According to DD-PBE0 on HSE06 geometries, a defect pair of an Al-for-Mg substitution and a vacant Mg site in cubic magnesium oxide [Fm-3m, cubic] (charge 0, spin 1/2, about Cs symmetry, nucleus: Mg with 6 O at 2.03 to 2.15 Å, 2.15 Å from the atom with the most spin, mean of 2 alike) (remark: HSE06, which gave the structure, may spread the hole too far; its structure isn't quite that of the measured centre; the isotropic part lacks core polarization) has an isotropic ²⁵Mg hyperfine coupling a of 2.06 MHz and an axial ²⁵Mg hyperfine coupling b (A∥ = a + 2b) of -0.26 MHz.